First-principles data

Ba2SrCa3Te6 (C2/m) by r2SCAN+rVV10 => electron DOS effective mass 0.80 m_0, N_c at room temperature 1.8e+19 per cm³, energy of the next conduction band above the lowest one 0.46 eV, hole effective mass m_p* 0.61 m_0, hole DOS effective mass 0.66 m_0, VB effective density of states at room temperature 1.3e+19 per cm³
La2Pd4Zn3 (Cmce) by r²SCAN => imaginary part of the dielectric constant due to interband transitions at 0.5 eV 76, imaginary part of the dielectric constant due to interband transitions at 0.75 eV 59, imaginary part of the dielectric constant due to interband transitions at 1 eV 39, imaginary part of the dielectric constant due to interband transitions at 1.25 eV 29, imaginary part of the dielectric constant due to interband transitions at 1.5 eV 21, imaginary part of the dielectric constant due to interband transitions at 2 eV 17